{"formula": "bare Al(111)", "case": "reaction Me* + H* → CH4 (ligand's removal by adsorbed hydrogen; following CH4 → Me* + H*), 1.10 nm² cell", "xc": "rev-vdW-DF2//r²SCAN+rVV10", "remark": "not checked against measurements", "E_rxn to fully separated products [eV]": -0.66, "ΔE_r to the adsorbed product state, prior to desorption [eV]": -0.77, "energy of desorption of the gaseous product [eV]": 0.11}
{"formula": "Ru on Si sites at the (211) twin boundary in C11b WSi2", "case": "areal solute density 1/0.85 nm⁻²", "xc": "PBEsol", "remark": "not checked against measurements", "change in ideal work of separation per segregant atom, Rice-Wang thermodynamic model, segregant at its most favourable site on either fracture surface (negative if embrittling) [eV]": -0.05}
{"formula": "perovskite-type SrHfO3 with 2 Nd and 1 vacancy, both on the Sr sublattice, per 8 formula units", "case": "lowest-energy configuration found, zero stress, space group Pm, pseudocubic axes with a ≤ b ≤ c", "xc": "LDA", "remark": "not checked against measurements", "lattice parameter along the a axis [Å]": 4.002, "lattice parameter b [Å]": 4.021, "c-axis length [Å]": 4.036, "volume per formula unit [Å3]": 64.94, "avg. ∠M–X–M (X = anion linking MX₆ octahedra) [deg]": 154.0, "largest cell-angle deviation Δθ_max from 90° [deg]": 0.7}
{"formula": "gas-phase dissociation NbCl4(OiPr) → NbCl3(OiPr) + Cl", "xc": "B2GP-PLYP-D3(BJ)//ωB97X-D3(BJ)", "remark": "not checked against measurements", "bond cleavage energy at 0 K [eV]": 3.36}
{"formula": "monoclinic ZrO2", "sg": "P21/c", "case": "Al on Zr's site next to Si on Zr's site, in its lowest form at each charge", "xc": "HSE06", "remark": "not checked against measurements", "relaxation volume at charge -1, Fermi level at the top of the valence band [Å3]": -5.2, "relaxation volume (charge state -1, electron reservoir at the CBM) [Å3]": -4.7, "change in formation energy per unit tensile biaxial strain in the (001) plane for charge state -1 with the Fermi level at the valence band maximum [meV/%]": 277, "strain derivative of the defect formation energy under uniaxial tension along [100], charge state -1, Fermi level at the VBM [meV/%]": 77}
{"formula": "HZO", "sg": "Pc", "case": "defect pair of an O monovacancy and Si substituting for Hf (VO–SiHf), polar orthorhombic phase, Hf and Zr in alternate (001) planes, charge -1, spin 1/2, on the O site with 2 Hf and 1 Zr at a mean 2.11 Å, about C1 symmetry, nucleus: Si with 2 O at 1.72 to 1.73 Å, part of the defect and with the most spin", "xc": "HSE06", "N↑ − N↓ in the atom's Voronoi cell [electrons]": 0.470, "s-orbital spin population in the atom's PAW sphere [electrons]": 0.067, "PAW-sphere p spin population of the atom [electrons]": 0.155, "d-projected spin magnetization within the atom's PAW sphere [electrons]": 0.003}
{"formula": "the aqueous equilibrium [Pt(OH)4(H2O)2] + C2H2O4 ⇌ [Pt(C2O4)(OH)2(H2O)2] + 2 H2O", "case": "ligand, in any protonation state: oxalate", "xc": "DLPNO-CCSD(T)/CBS//B3LYP-D4 plus ωB97M-V/SMD solvation with no outer waters", "remark": "not checked against measurements, and ωB97M-V/SMD's mean absolute error on binding constants is 9.3 log units", "decadic logarithm of K_eq at 25 °C": 14.6}
{"formula": "reaction Al(CH3)3* → Al(CH3)2* + CH3* on the Al/Co termination of CoAl(110) precovered by CH3 at 6.6 per nm²", "case": "lateral cell area: 0.91 nm²", "xc": "RPBE//rev-vdW-DF2", "remark": "the layer rearranges into a higher form than its reference, and a lower one may exist; only an estimate, as no saddle converged; DFT didn't follow the whole path; the reactant is unbound in this method, so this means little", "E_TS − E_IS, with the adsorbed reactant as initial state [eV]": 3.05}
{"formula": "OH on S's site in free-standing monolayer WSSe (Janus 2H)", "xc": "HSE06", "remark": "such values missed their lab check", "ε(1+/0) − E_v [eV]": 1.58, "E_c − ε(1+/0) [eV]": 0.66, "charge-state transition energy E(+1/0) on the absolute vacuum scale [eV]": -4.24, "ε(0/1-) − E_v [eV]": 2.32, "E_c − ε(0/1-) [eV]": -0.08, "charge-state transition energy E(0/-1) on the absolute vacuum scale [eV]": -3.50}
{"formula": "HI* → H* + I* on Si-terminated tetragonal MoSi2(112) with 6.5 I/nm² precoverage", "case": "lateral cell area: 1.24 nm²", "xc": "harmonic transition-state theory on RPBE//rev-vdW-DF2", "remark": "the surface itself rearranges; the layer rearranges into a lower form than its reference; the layer rearranges into a higher form than its reference, and a lower one may exist; the layer has a lower arrangement that the search missed", "log10(k_rev/s⁻¹) at 300 °C, per site at unit coverages": 7.8}
{"formula": "ZrSSe-on-SnS2 bilayer, AbC AbC stacked, with the ZrSSe layer ordered S-Zr-Se upward", "case": "stacking written from the bottom layer up, anion sites capitalized, lattice mismatch fully accommodated by strain", "xc": "HSE06 on r²SCAN+rVV10 geometries", "remark": "not checked against measurements", "computed electronic band gap [eV]": 1.22}
{"formula": "gas-phase dissociation TiCl3(hmds)⁺ → TiCl3 + hmds⁺ (rearranged)", "case": "hmds: bis(trimethylsilyl)amido", "xc": "ωB97M-V//ωB97X-D3(BJ)", "remark": "not checked against measurements", "0 K dissociation energy [eV]": 0.24}
{"formula": "bilayer of WSiGeN4 (N-Ge-N-W-N-Si-N from the bottom) on WSiGeN4 (N-Si-N-W-N-Ge-N from the bottom) in AbBcBbA AcCbCcA stacking", "case": "anion positions in capital letters, lowest atomic plane first", "xc": "optB86b-vdW", "remark": "not checked against measurements", "relative stacking energy, referenced to AbBcBbA BaAcAaB [meV per unit cell]": 75.29, "perpendicular distance between facing atomic planes of neighbouring layers [Å]": 3.374}
{"formula": "amorphous In-Ga-Zn oxide (In:Ga:Zn = 2:3:1)", "case": "In atom (bonded to 5 O; 3.42 Å from the defect) at an O vacancy holding two H (charge +2; as one H on metal and a hydroxyl; the missing O was bonded to 1 In and 2 Ga; nearest metals Ga at 1.9 Å, In at 2.1 Å, Ga at 2.5 Å, In at 3.1 Å and Ga at 3.5 Å)", "xc": "r²SCAN", "remark": "not checked against measurements; a learned potential made the glass; without the cell's charged background, about 0.2 eV higher per unit of positive charge; with the core hole its sign may differ", "In 1s BE shift (initial state only) vs. mean In BE of the defect-free film [eV]": 0.38, "defect-induced initial-state shift in the In 1s binding energy of the same atom [eV]": 0.20}
{"formula": "AlH2(Me-amd) adsorbed on Al-terminated Ni2Al3(10-11)", "case": "Me-amd: N,N'-dimethylacetamidinate", "xc": "rev-vdW-DF2", "C–C bond length in the adsorbate [Å]": 1.53, "maximum Al-H bond length within the adsorbate [Å]": 1.77}
{"formula": "Al3 Hf1", "sg": "I4/mmm", "case": "tetragonal D0_22-ordered, space group I4/mmm (No. 139)", "xc": "r²SCAN", "remark": "not checked against measurements", "ballistic conductance per cross-sectional area of the bulk crystal for [11-1] transport at 300 K [×10¹⁵ S/m²]": 0.485}
{"formula": "bare Ru(0001)", "case": "band of the symmetric Ru-Si stretch of Si bonded to two C and three Ru (mixed with the motion of the slab's own bonds; one mode per cell) at the reacting site after the step SiMe3* → SiMe2* + Me* (earlier: SiMe3(NMe2) dissociates at its bond to NMe2), 1.0 nm² cell", "xc": "rev-vdW-DF2", "remark": "such values missed their lab check in r2SCAN+rVV10; the product may have lower forms", "harmonic frequency [1/cm]": 333}
{"formula": "wurtzite gallium nitride", "sg": "P6_3mc", "case": "defect pair of Li substituting for Ga and In substituting for Ga (LiGa–InGa), charge 0, spin 1, about C1 symmetry, nucleus: Ga with 4 N at 1.92 to 1.95 Å, 1.95 Å from the atom with the most spin", "xc": "r²SCAN on HSE06 geometries", "remark": "the isotropic part lacks core polarization; in a test radical the isotropic part was over 25% off the all-electron value", "Fermi contact term for ⁶⁹Ga [MHz]": -50.9, "⁶⁹Ga anisotropic hyperfine parameter b (A∥ = a + 2b) [MHz]": 0.94}
{"formula": "divanadium nitride", "sg": "P-31m", "case": "K substituting for vanadium (K_V), rich limits from the elemental reference phases or the onset of spontaneous vacancy formation, neglecting secondary compound phases", "xc": "optB86b-vdW on r²SCAN geometries", "remark": "not checked against measurements", "heat of solution of bulk potassium at the V-rich limit [eV]": 6.85, "heat of solution of bulk potassium at the N-rich limit [eV]": 5.21}
{"formula": "amorphous In-Ga-Zn oxide (In:Ga:Zn = 5:1:6)", "case": "O atom (bonded to 1 In and 3 Zn; 3.21 Å from the defect) at interstitial H (charge -1; as a hydroxyl; nearest metals Zn at 2.6 Å, In at 2.7 Å, Ga at 2.8 Å, Zn at 2.8 Å and In at 2.8 Å)", "xc": "LAK on r²SCAN geometries", "remark": "such values missed their lab check; a learned potential made the glass; it may ionize in a larger cell; metals trap two of the electrons, and in HSE06 such forms are almost never as stable as charge +1; the sign means little, as η is near 1", "¹⁷O C_Q [MHz]": 2.44}
{"formula": "the gas-phase ligand exchange VCl4 + Si2H6 → VHCl3 + SiH3SiH2Cl", "xc": "PW6B95-D3(BJ)//ωB97X-D3(BJ)", "remark": "not checked against measurements", "ΔH_rxn at 298 K [kJ mol⁻¹]": 49.1}
{"formula": "aluminum nitride", "sg": "P6_3mc", "case": "Be replacing Al at an edge-type threading dislocation with an a-type Burgers vector, Burgers vector 1/3⟨11-20⟩, line along [0001], glide plane (1-100), core structure: 4 ring, one defect per 10.0 Å of line", "xc": "r²SCAN", "remark": "this method missed its lab check in Si; the clean core has a lower form, which was corrected for", "E_b to the dislocation (q = -1, E_b > 0 attractive) [eV]": 1.78, "E_b to the dislocation (q = 0, E_b > 0 attractive) [eV]": 2.34}
{"formula": "anatase TiO2 with 1 Sc for Ti and 1 V for Ti in 16 formula units", "case": "lowest arrangement found, stress-free", "xc": "LDA", "remark": "the same calculation in r2SCAN+rVV10 missed its lab check; these methods wrongly put other TiO2 phases below rutile", "energy relative to rutile [meV per formula unit]": -21.6}
{"formula": "GB diffusion of Si in the Σ5 (210)[001] symmetric tilt GB of fcc Ir", "xc": "PBEsol", "remark": "the same calculation in r2SCAN missed its lab check", "E_seg relative to the most stable bulk Ir site (negative = bound) [eV]": -1.28}
{"formula": "La at the Mo(110)/α-Al2O3(0001) coincidence interface with Al-terminated α-Al2O3", "case": "substituting for Mo 0.4 Å from the interface plane, one solute atom per 0.77 nm², matched at 11:4 surface cells, rotated by 7.1°, Al2O3 strained by 2.4% and -3.9%", "xc": "r²SCAN", "remark": "not checked against measurements; an idealized interface, with no sites tried inside the Al2O3; the cell's two interfaces act on each other across the thin layer; a lower, rearranged form isn't counted; the solute relaxes over 1 Å off that site", "E_seg relative to a substitutional site in bulk Mo (negative if bound) [eV]": -2.60}
{"formula": "O vacancy near the interface of SiO2 on relaxed Si0.75Ge0.25(001)", "case": "site with bonds to 2 Si in the amorphous SiO2 layer, 3.1 Å from interface 1, E_F at the top of the Si0.75Ge0.25 valence band, with respect to O2 molecules", "xc": "r²SCAN", "remark": "one site in one model; not checked against measurements", "formation energy (q = +1) [eV]": 8.34, "formation energy (q = 0) [eV]": 5.73}
{"formula": "interstitial O in amorphous In-Ga-Zn oxide (In:Ga:Zn = 2:1:2)", "case": "at a site where it rests at charge 0 as a peroxide ion, with O bonded to Zn at 2.00 Å, In at 2.14 Å, and O bonded to Zn at 1.93 Å, In at 2.27 Å, Fermi level at the conduction band minimum, against ½O2", "xc": "HSE06 (relaxed in HSE06)", "remark": "a learned potential made the glass; not checked against measurements, and a related check on crystals missed; one site in one model; includes a lasting rearrangement of the glass", "defect formation energy, q = -2 [eV]": -0.11}
{"formula": "amorphous InGaZnO4 with a low mass density of 5.53 g cm⁻³", "case": "In atom (neighbours O at 2.09, 2.13, 2.16, 2.23, 2.26 and 2.51 Å; nearest metal Ga at 3.12 Å; 3.73 Å from the defect) at an O vacancy holding one H (charge 0; as H on metal; the missing O was bonded to 1 In, 1 Ga and 1 Zn; nearest metals Ga at 1.7 Å, Zn at 2.2 Å, In at 2.6 Å, Zn at 3.1 Å and Zn at 3.5 Å)", "xc": "r²SCAN", "remark": "a learned potential made the glass; this form is never the stable one in HSE06", "s-orbital spin population in the atom's PAW sphere [electrons]": 0.002, "atomic p spin population (PAW sphere) [electrons]": 0.000, "local d spin magnetization in the PAW sphere [electrons]": 0.000}
{"formula": "a-Si3N4 surface model with NH2 and NH terminations (areal densities of 4.3 and 4.3 nm⁻², respectively)", "case": "band of the torsion of NH2 bonded to Si (mixed with the wag of NH2 bonded to Si; one mode per cell) at the reacting site after the step N-H* + HfCl4 → N-HfCl3* + HCl, A_cell = 1.2 nm²", "xc": "PBEsol", "remark": "not checked against measurements; one small patch, and a learned potential made the glass; the product may have lower forms; less sure, as it couples to atoms that were held; rough, from few k-points", "IR intensity per cell summed over both in-plane directions [km/mol]": 350}
{"formula": "In_Al near the a-Al2O3/a-InGa3Zn2O8 interface", "case": "6-coordinated site (all O) in amorphous Al2O3, 0.9 Å away from interface 1", "xc": "HISS", "remark": "one site in one model; shallow levels aren't counted", "stable charge state q for any E_F in the a-InGa3Zn2O8 gap [e]": 0.00}
{"formula": "4H-SiC", "sg": "P63mc", "case": "O on C's site next to Sc on Si's site, on the hexagonal site of C and the quasi-cubic site of Si, net spin 0 μB at charge +1 and 1 μB at charge 0", "xc": "HISS", "remark": "such values missed their lab check", "energy released on relaxing charge state +1 from the equilibrium geometry of charge state 0 to its own [eV]": 1.24, "HR factor, q = +1, starting at the q = 0 geometry": 26, "effective vibrational quantum ħΩ at charge +1 along the generalized coordinate Q between charge states +1 and 0 [meV]": 45, "effective vibrational quantum ħΩ at charge 0 along the generalized coordinate Q between charge states +1 and 0 [meV]": 41, "luminescence band width at 0 K for capture of a hole by the defect with charge 0 [eV]": 0.45}
{"formula": "uncovered (111) face of rhodium", "case": "N atom (in C2H6N; bonded to 2 C, and to 2 Rh of the surface) of the adsorbed product of the step SiMe3* → SiMe2* + Me* (earlier: SiMe3(NMe2) dissociates at its bond to NMe2), at a coverage of 1.01/nm²", "xc": "r²SCAN ΔSCF on r²SCAN+rVV10 geometries", "remark": "not checked against measurements; the product may have lower forms", "core-level N 1s binding-energy shift (relative to N bonded to 2 C and Si in gaseous SiMe3(NMe2), after adding the adsorbate-free surface's work function) [eV]": -0.22, "initial-state term of the nitrogen 1s core-level shift (CLS) after adding the adsorbate-free surface's work function, taking nitrogen bonded to 2 C and Si in an isolated (CH₃)₃SiN(CH₃)₂ molecule as zero [eV]": 3.29, "relaxation contribution to the N 1s XPS chemical shift (referenced to N with 2 C and one Si as bonded neighbors in TMSDMA vapor, work function of the surface before adsorption added) [eV]": -3.51}